[PBEsol on HSE06 geometries] nitrided SiO2 on 4H-SiC(11-20), interstitial H (charge +1; at the interface; nearest its centre are H at 0.0 Å, N at 1.0 Å and O at 2.3 Å) in a stack (remark: atoms' shifts narrowly missed their lab check; one small model of the interface): initial-state C 1s binding-energy shift caused by the defect (one atom 3.6 Å from the defect's centre) = 0.64 eV